Crystal & Case & Method & Remark & Result \\
\hline
amorphous Si$_{3}$N$_{4}$, surface groups: 4.3 NH$_{2}$/nm² + 4.3 NH/nm² & reaction N-H* + MoO2Cl2 → N-MoO2Cl* + HCl at a full inhibitor layer of benzotriazole (bound by benzotriazole + NH2* → C6H4N3* + NH3; 3.4 per nm²), less one molecule per cell,, 1.16 nm² cell, gas at 10 Pa & transition-state theory on HSE06-D3(BJ)//r2SCAN+rVV10 & not checked against measurements; its edge-sharing tetrahedra may be unusually reactive; one patch of a glass that a learned potential made; the slab has a lower form; with estimated vibrations & lg(k/s⁻¹) for the reaction starting from the adsorbed state, 400 °C 1.8 \\
amorphous-phase InGaZnO$_{4}$ & O atom (bonded to 1 In, 2 Ga and 1 Zn; 2.90 Å from the defect) at an O vacancy (charge +2; the missing O was bonded to 2 In and 1 Ga; nearest metals Ga at 2.1 Å, In at 2.5 Å, In at 2.5 Å, Ga at 2.6 Å and Ga at 3.3 Å) & r²SCAN & such values missed their lab check; a learned potential made the glass & nuclear quadrupole coupling constant C_Q of ¹⁷O 2.22 MHz; asymmetry η$_{Q}$ of the quadrupole coupling tensor 0.62 \\
Si–O bond cleavage in the silicon oxynitride cluster model Si(NH$_{2}$)$_{2}$(OH)-OSiH$_{3}$ by H$_{3}$PO$_{4}$ in aqueous solution & 3 further explicit waters, etchant at 1 mol/L, associative path & ωB97M-V/SMD//B3LYP-D4 & this method missed its lab check; probably overstates the barrier, as another protonated group would leave first; a lower path may exist & in vacuo electronic energy contribution to the free energy of activation at 25 °C 78.1 kJ mol⁻¹; continuum solvation term of the activation Gibbs energy ΔG‡ at 25 °C -5.2 kJ mol⁻¹; zero-point correction to the Gibbs free energy barrier at 25 °C -2.8 kJ mol⁻¹; ΔH$_{therm}$ contribution to ΔG‡(25 °C) -1.8 kJ mol⁻¹; -TΔS term in the Gibbs free energy barrier at 25 °C 4.1 kJ mol⁻¹ \\
second transition state in the aqueous oxidation of the Si-Si bond of Si(SiH3)(SnH3)(OH)-SiH3 (a cluster model of SiGeSn) by peracetic acid & 3 further explicit waters, etchant at 1 mol/L, multistep oxidation; at this point: Si-O forms, Si-Si breaks, O-O breaks and 2 H transfers & ωB97M-V/SMD//B3LYP-D4 & - & WBI(Si–Si_leaving) 0.80; charge of the central Si in Knizia's intrinsic atomic orbital scheme 0.81 e; q$_{IAO}$(leaving Si) 0.38 e \\